tetragonal Zr3SiO8 (No. 121)
functional: HSE06
calculated band gap: 5.66 eV

Zr(0001) contact on LaTaO4(100)
functional: r2SCAN+rVV10 with HSE06 band edges
remark: this method failed a lab check: a barrier's change between two metals on one substrate
electron injection barrier: 0.295 eV
hole injection barrier: 4.70 eV

InGaO3(0001) grown on AgCoO2(0001)
functional: r2SCAN+rVV10
work of separation: 0.938 J m-2
minimum distance across the interface d_min: 2.06 Å
interfacial dipole energy: 0.0552 eV

LaVO4(001) with a hexagonal CdS(11-20) overlayer
functional: r2SCAN+rVV10 with HSE06 band edges
barrier height for holes going from CdS to LaVO4: 2.13 eV
barrier height for electrons going from LaVO4 to CdS: -0.796 eV